Calculations on La2 Pt4 Sc1 Sn3 [P-4m2, no. 115] with r2SCAN yield a nearest neighbours (Pt–Sn) of 2.60 Å, a nearest neighbours (Sc–Pt) of 2.71 Å and a nearest neighbours (La–Pt) of 3.42 Å.
Calculations on Hf2 Pd1 Ta2 [I4/mmm, no. 139] with r2SCAN yield a nearest neighbours (Ta–Ta) of 2.81 Å and a nearest neighbours (Hf–Pd) of 2.89 Å.
With r2SCAN, we obtain for Co1 Ge4 La2 Pt3 [P-4m2, no. 115] a nearest neighbours (Co–Ge) of 2.51 Å, a nearest neighbours (Pt–Ge) of 2.51 Å and a nearest neighbours (La–Co) of 3.32 Å.
With r2SCAN+U, we obtain for F12 Mn4 Rb3 [Im-3m, no. 229] a nearest neighbours (Mn–F) of 2.08 Å and a nearest neighbours (Rb–F) of 2.88 Å.
Calculations on Mo1 Pt1 V2 [P4/mmm, no. 123] with r2SCAN yield a nearest neighbours (V–Mo) of 2.61 Å and a nearest neighbours (V–Pt) of 2.70 Å.
With r2SCAN, we obtain for BaNiAl6 [P4/mmm] a nearest neighbours (Ni–Al) of 2.53 Å, a nearest neighbours (Al–Al) of 2.62 Å and a nearest neighbours (Ba–Al) of 3.34 Å.
Calculations on Cs1 Ga1 O4 Ti1 [Cm, no. 8] with r2SCAN yield a nearest neighbours (Ga–O) of 1.79 Å, a nearest neighbours (Ti–O) of 1.80 Å and a nearest neighbours (Cs–O) of 3.06 Å.
Calculations on RbCdIn6 [P4/mmm] with r2SCAN yield a nearest neighbours (In–In) of 2.88 Å, a nearest neighbours (Cd–In) of 3.00 Å and a nearest neighbours (Rb–In) of 3.91 Å.
Calculations on Al5 Ir2 Sr1 [Immm, no. 71] with r2SCAN yield a nearest neighbours (Ir–Al) of 2.36 Å and a nearest neighbours (Sr–Ir) of 3.41 Å.
Calculations on Cu1 Pd6 Sc1 [P4/mmm, no. 123] with r2SCAN yield a nearest neighbours (Pd–Cu) of 2.73 Å, a nearest neighbours (Pd–Pd) of 2.73 Å and a nearest neighbours (Sc–Pd) of 2.76 Å.
With r2SCAN+rVV10, we obtain for Ge1 Rb1 S4 Y1 [P21/m, no. 11] a nearest neighbours (Ge–S) of 2.18 Å, a nearest neighbours (Y–S) of 2.74 Å and a nearest neighbours (Rb–S) of 3.22 Å.
Calculations on La2Ni7 [R-3m] with r2SCAN yield a nearest neighbours (Ni–Ni) of 2.44 Å and a nearest neighbours (La–Ni) of 2.86 Å.